HfSnSi2O8 (I-4m2), -3.6% biaxial strain in the (001) plane by HSE06@PBE -> calculated smallest direct gap 4.896 eV
cubic perovskite strontium zirconate by r2SCAN0 -> calculated smallest direct gap 6.452 eV
B2NAs (P-6m2) by PBE0@PBE -> calculated smallest direct gap 1.369 eV
2H delafossite silver aluminate by GW (G₀W₀@PBE) -> calculated smallest direct gap 3.666 eV